Simulation summary

At the r2SCAN level, Sn2Sc2Sr2O (I4/mmm) shows a quadrupole coupling size (O) of 0.703 MHz and a highest NQR line (O) of 0.211 MHz. According to r2SCAN+rVV10, MgCsAsCl6 (P312) has a quadrupole coupling size (Mg) of 0.208 MHz, a highest NQR line (Mg) of 0.062 MHz, a field gradient Vzz (As) of -0.27 ×10²¹ V/m², a field gradient's asymmetry (As) of 0.00, a quadrupole coupling size (As) of 2.01 MHz and a highest NQR line (As) of 1.01 MHz. At the r2SCAN+U level, barium cobalt arsenate (R-3) shows a quadrupole coupling size (Co) of 106 MHz, a highest NQR line (Co) of 22.8 MHz, a field gradient Vzz (As) of -6.73 ×10²¹ V/m², a field gradient's asymmetry (As) of 0.00, a quadrupole coupling size (As) of 50.6 MHz and a highest NQR line (As) of 25.3 MHz. According to r2SCAN+rVV10, BiInSr2P (P21/m) has a quadrupole coupling size (Bi) of 424 MHz, a highest NQR line (Bi) of 70.6 MHz, a field gradient Vzz (P) of 5.87 ×10²¹ V/m² and a field gradient's asymmetry (P) of 0.32.